Simulation summary

| Crystal | Symmetry | Case | Functional | Remark | Result |
|---|---|---|---|---|---|
| YAgSi | P-62m | r2SCAN structure | LAK | - | average carrier speed at the Fermi level 3.62 ×10⁵ m/s |
| amorphous In-Ga-Zn oxide (In:Ga:Zn = 5:1:3) | - | In atom (with a share of the trapped electrons; neighbours O at 2.11, 2.16, 2.25 and 2.41 Å; nearest metal In at 2.87 Å; 3.38 Å from the defect) at interstitial H (charge -1; as a hydroxyl; nearest metals Zn at 2.6 Å, In at 2.8 Å, In at 2.9 Å, In at 3.1 Å and In at 3.1 Å) | r2SCAN meta-GGA | not checked against measurements; a learned potential made the glass; metals trap two of the electrons, and in HSE06 such forms are almost never as stable as charge +1; includes a lasting rearrangement of the glass; without the cell's charged background, about 0.2 eV higher per unit of positive charge; with the core hole its sign may differ | In 1s XPS binding energy shift (initial-state approximation) referenced to the mean of all In sites in the defect-free film 0.30 eV; ΔE$_{B}$(In 1s, initial state) with respect to the same site in the defect-free cell 0.19 eV |
| zinc-blende GeSi | - | Nb substituting for Ge, ordered model, charge +1, Nb relaxed off the site | DFT (PBEsol) | from a small supercell, whose images affect the defect strongly | Nb self-force constant along the softest principal axis 7.5 eV/Å²; middle eigenvalue of the on-site force-constant matrix of Nb 16.6 eV/Å²; Nb self-force constant along the stiffest principal axis 16.6 eV/Å² |
| the reaction ring-C6* → chain-C6* on Si-terminated MnP-type RhSi(011) (axes b < a < c) | - | chain-C6: a chain of bare carbon atoms, ring-C6: a ring of bare carbon atoms | rev-vdW-DF2 | not checked against measurements | Δ$_{r}$E for separately adsorbed species -0.59 eV |
| amorphous SiO$_{2}$ slab terminated with OH at an areal density of 4.1 nm⁻² | - | etch step (*O)2Si(OH)2 + H2O(g) → (*O)Si(OH)3 + *OH (H2O breaking the Si-O back bond, with a neighbouring group of the surface as the proton's relay; once the site has reacted with 1 H2O), at the Si that starts bonded to O at 1.61, O at 1.63, O at 1.63 and O at 1.63 Å, whose 1.63 Å bond breaks, 1.45 nm² cell | transition-state theory on RPBE//r2SCAN+rVV10 | r2SCAN+rVV10 missed its lab check on barriers; one patch of a glass that a learned potential made; one site of one small amorphous model; the surface is metastable, as it has a lower form | log10 reaction rate (s⁻¹ per free site, from gas, 1 Torr, 25 °C) -26.9; log10 reaction rate (s⁻¹ per free site, from gas, 1 Torr, 250 °C) -14.9; log10 reaction rate (s⁻¹ per free site, from gas, 1 Torr, 600 °C) -8.5; log10 k (k in s⁻¹, reaction from the adsorbed state, 25 °C) -20.1; log10 k (k in s⁻¹, reaction from the adsorbed state, 250 °C) -6.6 |
| elementary step MoBr$_{4}$* → MoBr$_{3}$* + Br* on Br-covered Mo(110) with 5.3 preadsorbed Br atoms per nm² | - | 1.12 nm² cell | rev-vdW-DF2 | this method puts whole depositions too far uphill; it may split as it lands; the layer rearranges into a higher form than its reference, and a lower one may exist | Δ$_{r}$E for separately adsorbed species -0.68 eV |
| (110) surface of cubic (fluorite, Fm-3m) CeO2 | - | with water at a chemical potential of -1.0 eV from a free molecule's energy at 0 K, lowest termination found | r2SCAN+rVV10 | not checked against measurements | water coverage 9.6 H2O per nm² |
| Hf$_{0.5}$Zr$_{0.5}$O$_{2}$ in the tetragonal P42/nmc structure with Yb replacing 18.8% of the cations, charge-balanced by vacancies on 4.69% of the O sites | - | stress-free, one quasi-random Hf13Zr13Yb6O61 cell | DFT (PBEsol) | the same calculation in r2SCAN+rVV10 missed its lab check; the polar phase is strongly distorted; nearer to cubic than to tetragonal | energy relative to the polar orthorhombic Pca2_1 phase -45.8 meV per formula unit |